Calculated properties

We ran LAK on r²SCAN geometries on a Ga atom (bonded to 4 O; 3.73 Å from the defect) at an O vacancy holding one H (charge -1; as H on metal; the missing O was bonded to 3 In and 1 Ga; nearest metals Ga at 2.0 Å, Ga at 2.2 Å, In at 2.3 Å, In at 2.3 Å and In at 2.9 Å) in amorphous InGaZnO4 (remark: such values missed their lab check; a learned potential made the glass; metals trap two of the electrons, and in HSE06 such forms are almost never as stable as charge +1; includes a lasting rearrangement of the glass) and found that its quadrupole coupling C_Q of ⁷¹Ga is 16.1 MHz. When a Ga atom (bonded to 5 O at 1.91 to 2.09 Å) in non-crystalline Ga₂O₃ (defect-free, quenched sample 1) is calculated with r²SCAN with semicore states (remark: such values missed their lab check; a learned potential made the glass), the quadrupole coupling C_Q of ⁷¹Ga is -20.1 MHz.